[GGA-PBE] cubic SnSrO3: conduction-band effective mass = 0.19 m_e
[r²SCAN] AlInYN3 in P3m1: conduction-band effective mass = 0.47 m_e
[PBE+D3] BiRb6As in P4/mmm, external pressure of 6 GPa: conduction-band effective mass = 0.16 m_e
[GGA-PBE] MgGeO3 in I4/mcm, external pressure of 10 GPa: conduction-band effective mass = 0.32 m_e
[LDA] 27R-SiC in R3m, +1% uniaxial strain along [1-100]: conduction-band effective mass = 0.38 m_e [measured: unstrained SiC (α, P63mc): electron mass = 0.62 m_e (weighted average over directions)]
[LDA] Ti2CaSrO6 in P4mm, ε_biax = +2.4% in the (001) plane: conduction-band effective mass = 0.57 m_e
[GGA-PBEsol] Pb2HfTiO6 in Fm-3m (remark: doubtful): conduction-band effective mass = 0.77 m_e
[GGA-PBE] cubic RbPbI3 in Pm-3m: conduction-band effective mass = 0.17 m_e
[GGA-PBE] BiNaO2 in R-3m: conduction-band effective mass = 0.46 m_e
[GGA-PBE] perovskite CdCsF3, biaxially strained by +3% in the (111) plane, cell otherwise fixed: conduction-band effective mass = 0.42 m_e
[GGA-PBEsol] NbTaY2O8 in P2, external pressure of 4 GPa (remark: doubtful: the k-points may have missed a band edge, or a crossing of bands): conduction-band effective mass = 2.50 m_e
[r²SCAN] CsScHf2O6 in Amm2 (remark: doubtful): conduction-band effective mass = 1.73 m_e
[LAK] Li2NbBiO6 in R3, +1% uniaxial strain along [0001]: conduction-band effective mass = 0.70 m_e
[GGA-PBE] SnSiS4 in P3m1: conduction-band effective mass = 0.46 m_e
[GGA-PBE] Ta2YLaO8 in P2, ε_biax = +2.4% in the (001) plane (remark: doubtful: the k-points may have missed a band edge, or a crossing of bands): conduction-band effective mass = 1.94 m_e
[r²SCAN] BaCaHf2O6 in P4/mmm: conduction-band effective mass = 0.48 m_e
[GLLB-SC] SnSrNa2O4 in P-6m2, under uniaxial strain of +1.6% in the [0001] direction: conduction-band effective mass = 0.65 m_e
[r2SCAN+rVV10] Ga6N5As in R32: conduction-band effective mass = 0.13 m_e
[GGA-PBEsol] SnCdO3 in C2/m, ε_biax = +2.4% in the (100) plane: conduction-band effective mass = 0.21 m_e
[revTPSS] Ti2AgInO6 in I-42m: conduction-band effective mass = 0.37 m_e
[GGA-PBEsol] Zn4S3Te in Cm, at 4 GPa: conduction-band effective mass = 0.17 m_e
[TASK] TlAgTe in Pnma, ε_biax = +1.6% in the (001) plane (remark: doubtful): conduction-band effective mass = 0.24 m_e
[GLLB-SC] Bi2BrICl4, 2D form, biaxial in-plane strain ε = +0.5%: conduction-band effective mass = 0.79 m_e
[GGA-PBEsol] In3ScO6 in R3, ε_biax = +1.6% in the (0001) plane: conduction-band effective mass = 0.25 m_e
[optB88-vdW] Zr2SnSr3O9 in Cmmm, external pressure of 12 GPa: conduction-band effective mass = 0.84 m_e
[GLLB-SC] SnHfS2Se2 in P3m1, ε_biax = -1.5% in the (0001) plane: conduction-band effective mass = 0.49 m_e
[GGA-PBEsol] TiSrO3 in P63/mmc, under uniaxial strain of -1% in the [1-100] direction: conduction-band effective mass = 0.64 m_e [measured: TiSrO3 (Pm-3m): electron mass = 1.3 m_e (density-of-states, degenerate n-type, Schottky barrier tunnelling)]
[r2SCAN+rVV10] Ti2HfPb3O9 in Cmmm, external pressure of 2 GPa (remark: doubtful): conduction-band effective mass = 0.77 m_e
[PBE+D3(BJ)] HfF2I2 in Cmmm, external pressure of 0.5 GPa (remark: doubtful): conduction-band effective mass = 1.14 m_e
[GGA-PBE] ZnCd7Se8 in P3m1: conduction-band effective mass = 0.06 m_e
[LDA] GeInSbTe4, sheet: conduction-band effective mass = 0.24 m_e
[GLLB-SC] Sr2OCl2 in Cmmm: conduction-band effective mass = 0.54 m_e